Calculations on an adlayer of vtms on Al/Cu-terminated η2-CuAl(001) (axes b < c < a) (1.48 nm² cell, vtms: vinyltrimethylsilane, SiC5H12) with RPBE//rev-vdW-DF2 (remark: not checked against measurements) yield an adsorption energy per adsorbate averaged over the adlayer, 0.7 per square nanometre, negative if bound of -0.63 eV, an adsorption energy per adsorbate averaged over the adlayer, 1.4 per square nanometre, negative if bound of -0.51 eV, an adsorption energy per adsorbate averaged over the adlayer, 2.0 per square nanometre, negative if bound of -0.40 eV and an adsorption energy per adsorbate averaged over the adlayer, 2.7 per square nanometre, negative if bound of -0.05 eV.
With r2SCAN+rVV10//rev-vdW-DF2, we obtain for the NO adlayer on the Al-terminated NiAl(100) surface (cell cross-section 1.0 nm^2) (remark: not checked against measurements; at best metastable in rev-vdW-DF2; lies above a mixture of thinner and denser layers in rev-vdW-DF2) an adsorption energy per adsorbate averaged over the adlayer, 10.0 per square nanometre, negative if bound of -3.58 eV.